Simulation summary

[rVV10] rhombohedral LaBr3 (lanthanum bromide) (R-3): elastic stiffness constant C13 = 4.84 GPa, elastic stiffness constant C33 = 16.17 GPa, elastic stiffness constant C44 = 4.15 GPa, Poisson's ratio (Voigt–Reuss–Hill average) = 0.367
[r²SCAN] Cr7Ga (I4/mmm) (remark: doubtful): elastic stiffness constant C13 = 43.42 GPa, elastic stiffness constant C33 = 246.1 GPa, elastic stiffness constant C44 = 126.8 GPa, largest atomic spin magnetic moment = 2.793 Bohr magnetons, Poisson's ratio (Voigt–Reuss–Hill average) = 0.115, vL (polycrystal) = 6.319 km/s
[GGA-PBEsol] D022-type Ni3Al: elastic stiffness constant C13 = 186.7 GPa, elastic stiffness constant C33 = 231.5 GPa, elastic stiffness constant C44 = 136.6 GPa, Poisson's ratio (Voigt–Reuss–Hill average) = 0.331, vL (polycrystal) = 6.280 km/s, polycrystalline shear wave velocity = 3.159 km/s [experiment: Ni3Al (γ', Pm-3m): Poisson's ratio = 0.308 (polycrystalline average)]
[GGA-PBEsol] SrAuBi (P-6m2): elastic stiffness constant C13 = 15.81 GPa, elastic stiffness constant C33 = 55.88 GPa, elastic stiffness constant C44 = 14.02 GPa, Poisson's ratio (Voigt–Reuss–Hill average) = 0.317, vL (polycrystal) = 2.824 km/s, polycrystalline shear wave velocity = 1.462 km/s
[GGA-PBEsol] tetragonal CaLaSe2 (calcium lanthanum selenide) (P4/mmm): elastic stiffness constant C13 = 17.62 GPa, elastic stiffness constant C33 = 159.7 GPa, elastic stiffness constant C44 = 22.31 GPa, Poisson's ratio (Voigt–Reuss–Hill average) = 0.266, vL (polycrystal) = 4.643 km/s, polycrystalline shear wave velocity = 2.622 km/s
[r2SCAN+D3(BJ)] Ga3Se2S (P3m1): elastic stiffness constant C13 = 14.70 GPa, elastic stiffness constant C33 = 38.37 GPa, elastic stiffness constant C44 = 9.65 GPa, Poisson's ratio (Voigt–Reuss–Hill average) = 0.264
[LDA] tetragonal MgSc2Ru intermetallic (P4/mmm): elastic stiffness constant C13 = 59.60 GPa, elastic stiffness constant C33 = 70.80 GPa, elastic stiffness constant C44 = 52.63 GPa, Poisson's ratio (Voigt–Reuss–Hill average) = 0.284, vL (polycrystal) = 5.280 km/s, polycrystalline shear wave velocity = 2.902 km/s
[optPBE-vdW] tetragonal Zr2WAl intermetallic (P4/mmm): elastic stiffness constant C13 = 95.13 GPa, elastic stiffness constant C33 = 166.4 GPa, elastic stiffness constant C44 = 59.95 GPa, Poisson's ratio (Voigt–Reuss–Hill average) = 0.313, vL (polycrystal) = 4.865 km/s, polycrystalline shear wave velocity = 2.539 km/s